Computed values

* lithium aluminum hexahydride(011̄2) (R3̄, rhombohedral), LiH₂ termination above Li, from the bulk band edges: r2SCAN EA 0.89 eV
* Ba₂CuWO₆(112) (I4/mmm, tetragonal), a half layer of O termination above O and Ba₂CuWO₂, from the bulk band edges: r2SCAN EA 4.57 eV
* K2MoO3S (C2/m), (001) surface, ending in S over O, from the bulk band edges: HSE06 EA 2.94 eV
* Ca₃Ti₂O₇(100) (Cmc2₁, orthorhombic), O termination above Ca, from the bulk band edges: HSE06 EA 1.25 eV
* ScNbIr₂Sb₂(100) (Pmn2₁, orthorhombic), ScNbIr₂Sb₂ termination above ScNbIr₂Sb₂, from the bulk band edges: HSE06 EA 3.25 eV
* yttrium hafnate pyrochlore(211), a half layer of YHfO termination above O, from the bulk band edges: HSE06 EA 1.05 eV
* ZrNb3(PO4)6 (R3), (10-14) surface, ending in O over 3 O, from the bulk band edges: HSE06 EA 6.15 eV
* Ba₂SrO₃(101̄1) (P3̄m1, trigonal), a half layer of O termination above Ba, O and Sr, from the bulk band edges: HSE06 EA 0.48 eV
* La3SbSe6 (Cmc21), (111) surface, ending in Sb over 2 Se, from the bulk band edges: HSE06 EA 3.65 eV
* Ca₃BN₃(100) (P4/mmm, tetragonal), a half layer of Ca₂N termination above CaBN₂, from the bulk band edges: r2SCAN (remark: The ionisation energy lies outside the usual range, so it may be wrong) EA 0.84 eV
* RhTe₆Br₃(022̄1) (R3̄c, rhombohedral), 2 Te termination above Te, from the bulk band edges: HSE06 EA 4.57 eV
* Sr2Zr7O16 (R-3), (01-12) surface, ending in O over O, O, Zr and Sr, from the bulk band edges: HSE06 EA 2.26 eV
* BiScSe₃(001) (P2₁/m, monoclinic), Se termination above Bi, from the bulk band edges: r²SCAN+rVV10 EA 4.49 eV
* Sr₄Ti₃IrO₁₂(100) (P4/m, tetragonal), 2 O termination above Sr₂Ti₂O₂, from the bulk band edges: r2SCAN EA 5.03 eV
* Cs₂KTiF₆(001) (Immm, orthorhombic), KTiF₄ termination above F, from the bulk band edges: HSE06 EA 0.56 eV
* lanthanum oxytelluride(101) (I4/mmm, tetragonal), a half layer of Te termination above O, from the bulk band edges: HSE06 EA 2.59 eV